Calculated properties

When the band of the Si-O stretch of OH bonded to Hf and Si (one mode per cell) at the reacting site before the step O-HfCl3* + glycol → O-HfCl2(OCH2CH2OH)* + HCl (earlier: HfCl4 binds at O-H and loses Cl as HCl) on hydroxylated (101) face of α-cristobalite SiO$_{2}$ with 4.9 OH nm⁻² present as single silanols (cell area 1.6 nm²) is calculated with r²SCAN+rVV10 (remark: such values missed their lab check in r2SCAN+rVV10; less sure, as it couples to atoms that were held), the vibrational frequency in the harmonic approximation is 829 cm-1 and the harmonic wavenumber after deuteration (H → D) is 809 cm-1.
When the O$_{\mathrm{Se}}$-O$_{\mathrm{Se}}$ complex in 2H-tungsten diselenide (space group P6$_{3}$/mmc, No. 194) (2H polytype, at the measured lattice, charge 0, D3h symmetry, local vibrational mode: the 3rd highest of 4, shared by the defect's O and O, 2-fold degenerate) is calculated with DFT (PBEsol), the vibrational frequency in the harmonic approximation is 476 cm-1.
When the band of the symmetric C-H stretch of CH3 bonded to C (the lower in wavenumber of 2 such; one mode per cell) at the reacting site before the step ZnEt* → Zn* + Et* (earlier: ZnEt2 dissociates at its bond to Et) on clean Ir(111) surface (cell area 1.0 nm²) is calculated with r²SCAN+rVV10 (remark: such values missed their lab check in r2SCAN+rVV10; noisy force constants), the vibrational frequency in the harmonic approximation is 2946 cm-1, the anharmonic wavenumber ν̃_anh (Morse approximation) is 2813 cm-1 and the harmonic wavenumber after deuteration (H → D) is 2116 cm-1.
When the band of the O-H stretch of OH bonded to two Hf (the higher in wavenumber of 2 such; one mode per cell) at the reacting site before the step O-H* + O-HfCl3* → (O)2HfCl2* + HCl (earlier: HfCl4 binds at O-H and loses Cl as HCl) on amorphous HfO$_{2}$ surface model (OH coverage = 6.7 nm⁻²) (cell area 1.2 nm²) is calculated with rev-vdW-DF2 (remark: such values missed their lab check in r2SCAN+rVV10; one small patch, and a learned potential made the glass), the vibrational frequency in the harmonic approximation is 3677 cm-1.
When the band of the Al-O stretch of OH bonded to Al (2 modes per cell) at the reacting site after the step O-H* + HfCl4 → O-HfCl3* + HCl on AlN(10$\bar{1}$0) surface with each top-layer Al capped by one OH and each top-layer N by one H (cell area 0.9 nm²) is calculated with HSE06-D3(BJ) (remark: the product may have lower forms), the intensity-weighted band center in the harmonic approximation is 829 cm-1.
When the band of the symmetric N-C stretch of CH3 bonded to N (one mode per cell) at the reacting site after the step SiMe3(NMe2) → SiMe3* + NMe2* on clean Mo(110) surface (cell area 1.1 nm²) is calculated with r²SCAN+rVV10 (remark: such values missed their lab check in r2SCAN+rVV10; the product may have lower forms), the vibrational frequency in the harmonic approximation is 918 cm-1 and the harmonic wavenumber after deuteration (H → D) is 793 cm-1.
We ran rev-vdW-DF2 on the band of the symmetric C-H stretch of CH3 bonded to N (2 modes per cell) at the reacting site after the step Si-H* + Mo(NtBu)2(NMe2)2 → Si-Mo(NtBu)2(NMe2)* + HNMe2 on Si(100)-(2×1), with one H on each dimer atom (1.2 nm² cell) (remark: the product may have lower forms) and found that its intensity-weighted band center in the harmonic approximation is 2876 cm-1.
We ran HSE06 at r²SCAN's lattice on the S$_{\mathrm{O}}$-Na$_{\mathrm{Zn}}$ complex in zinc(II) oxide (ZnO) (charge +3, C1 but nearly Cs symmetry, local vibrational mode: the 3rd highest of 6 found about its light atoms, mostly of atoms other than the defect's S, in a phonon gap) (remark: its lab check passed, but had no case like this; further local modes may be missing) and found that its vibrational frequency in the harmonic approximation is 346 cm-1.
When the V$_{\mathrm{Si}}$-C$_{\mathrm{Si}}$ complex in 3C-silicon carbide (3C polytype, charge -1, Cs symmetry, local vibrational mode: the 2nd highest of 3, in a phonon gap) is calculated with r2SCAN meta-GGA (remark: its lab check passed, but had no case like this), the vibrational frequency in the harmonic approximation is 679 cm-1 and the ω$_{harm}$ (¹²C → ¹³C at the defect's C) is 675 cm-1.
We ran r2SCAN meta-GGA on the H$_{\mathrm{i}}$-Ga$_{\mathrm{Mg}}$ complex in magnesia (MgO) (charge -2, C3v symmetry, local vibrational mode: the highest of 2) and found that its vibrational frequency in the harmonic approximation is 1762 cm-1, its harmonic mode frequency ω (78-site supercell, Brillouin zone sampled at one point) is 1760 cm-1 and its harmonic LVM frequency ω after D-for-H substitution at the defect is 1262 cm-1.
When the O$_{\mathrm{i}}$-P$_{\mathrm{Ge}}$ complex in zinc-blende GeSi (space group F$\bar{4}$3m, No. 216) (an ordered alloy, charge +1, Cs symmetry, local vibrational mode: the highest of 7, mainly a stretch of Si-O) is calculated with PBEsol at r²SCAN's lattice, the harmonic mode frequency ω (64-site supercell, Brillouin zone sampled at one point) is 983 cm-1.
When the N$_{\mathrm{Ge}}$-Ga$_{\mathrm{Ge}}$ complex in germanium (Ge) (at the measured lattice, charge 0, C3v symmetry, local vibrational mode: the highest of 2, 2-fold degenerate) is calculated with r2SCAN meta-GGA, the vibrational frequency in the harmonic approximation is 414 cm-1, the harmonic mode frequency ω (64-site supercell, Brillouin zone sampled at one point) is 414 cm-1 and the harmonic LVM frequency (defect nitrogen as ¹⁵N instead of ¹⁴N) is 401 cm-1.
We ran PBEsol at r²SCAN's lattice on the P$_{\mathrm{N}}$-Be$_{\mathrm{Ga}}$ complex in gallium(III) nitride (GaN) (charge 0, Cs symmetry, local vibrational mode: the 2nd highest of 6, mostly of atoms other than the defect's Be, in a phonon gap) (remark: its lab check passed, but had no case like this) and found that its vibrational frequency in the harmonic approximation is 436 cm-1.
When the band of the C-H stretch of CH3 bonded to N (the highest in wavenumber of 4 such; one mode per cell) at the reacting site after the step Hf(NMe2)4 → Hf(NMe2)3* + NMe2* on Ru(0001) with a (2×2) O adlayer at quarter-monolayer coverage in hcp hollows (cell area 1.0 nm²) is calculated with DFT (PBEsol) (remark: such values missed their lab check in r2SCAN+rVV10; the product may have lower forms), the vibrational frequency in the harmonic approximation is 3010 cm-1.
When N on O's site next to a vacancy of Sc in cubic Sc2O3 (space group Ia-3) (charge +4, C1 symmetry, local vibrational mode: the 2nd highest of 5 found about its light atoms) is calculated with RPBE at r²SCAN's lattice (remark: its lab check passed, but had no case like this), the vibrational frequency in the harmonic approximation is 1294 cm-1.
We ran DFT (PBEsol) on the band of the O-H stretch of weakly hydrogen-bonded OH bonded to three La (the higher in wavenumber of 2 such; one mode per cell) at the reacting site before the step O-HfCl3* + H2O → O-HfCl2(OH)* + HCl (earlier: HfCl4 binds at O-H and loses Cl as HCl) on hydroxylated hexagonal La$_{2}$O$_{3}$(0001) at a coverage of 10.0 OH per nm² (cell area 1.2 nm²) (remark: such values missed their lab check in r2SCAN+rVV10; one of several forms of this termination) and found that its vibrational frequency in the harmonic approximation is 3606 cm-1.
When the P$_{\mathrm{Si}}$-F$_{\mathrm{O}}$ complex in hafnium orthosilicate (HfSiO$_{4}$) (space group I4$_{1}$/amd, No. 141) (charge -4, C1 symmetry, local vibrational mode: the 3rd highest of 3, mostly of atoms other than the defect's P and F, in a phonon gap) is calculated with PBEsol at r²SCAN's lattice (remark: its lab check passed, but had no case like this; may lie within the host's longitudinal optical band), the vibrational frequency in the harmonic approximation is 682 cm-1.
We ran rev-vdW-DF2 on the band of the antisymmetric stretch of H bonded to B and Si (mixed with the symmetric stretch of H bonded to B and Si; one mode per cell) at the reacting site after the step B2H6(g) → BH3* + BH3(g) (at the two atoms of one dimer (bare Si and bare Si)) on (2×1)-reconstructed Si$_{0.25}$Ge$_{0.75}$(001) surface terminated with hydrogen except at the reaction site (cell area 2.5 nm²) (remark: the product may have lower forms) and found that its vibrational frequency in the harmonic approximation is 1265 cm-1.
We ran rev-vdW-DF2 on the band of the antisymmetric Cu-N stretch of N bonded to two C and two Cu (mixed with the skeletal bend at N bonded to two C and two Cu; one mode per cell) at the reacting site after the step SiMe3(NMe2) → SiMe3* + NMe2* on clean Cu(100) surface (cell area 1.0 nm²) (remark: such values missed their lab check in r2SCAN+rVV10; the product may have lower forms) and found that its vibrational frequency in the harmonic approximation is 380 cm-1.
We ran DFT (PBEsol) on the band of the bend of OH bonded to two Zr (the 2nd highest in wavenumber of 4 such; one mode per cell) at the reacting site after the step O-H* + MoO2Cl2 → O-MoO2Cl* + HCl on hydroxyl-covered monoclinic ZrO$_{2}$(001) with 7.5 bridged OH groups per nm² (cell area 1.1 nm²) (remark: such values missed their lab check in r2SCAN+rVV10; the product may have lower forms) and found that its vibrational frequency in the harmonic approximation is 1100 cm-1.
We ran r²SCAN+rVV10 on the band of the Ga-O stretch of OH bonded to Ga (one mode per cell) at the reacting site before the step O-SiH3* + H2O → O-SiH2(OH)* + H2 (earlier: SiH3(NiPr2) binds at O-H and loses NiPr2 as HNiPr2) on amorphous InGaZnO4 with 6.9 OH per nm² (1.2 nm² cell) (remark: such values missed their lab check in r2SCAN+rVV10; one small patch, and a learned potential made the glass) and found that its vibrational frequency in the harmonic approximation is 621 cm-1.
When the band of the antisymmetric deformation of CH3 bonded to two Si (mixed with the antisymmetric deformation of CH3 bonded to N; the higher in wavenumber of 2 such; one mode per cell) at the reacting site after the step SiMe3(NMe2) → SiMe3* + NMe2* on pristine β-Si$_{3}$N$_{4}$(0001) (cell area 1.5 nm²) is calculated with rev-vdW-DF2 (remark: such values missed their lab check in r2SCAN+rVV10; the product may have lower forms), the vibrational frequency in the harmonic approximation is 1419 cm-1.
When the H$_{\mathrm{i}}$-Ta$_{\mathrm{Mo}}$ complex in 2H-molybdenum disulphide (space group P6$_{3}$/mmc, No. 194) (2H polytype, at the measured lattice, charge 0, C2v symmetry, local vibrational mode: the 2nd highest of 4) is calculated with DFT (PBEsol), the vibrational frequency in the harmonic approximation is 1528 cm-1.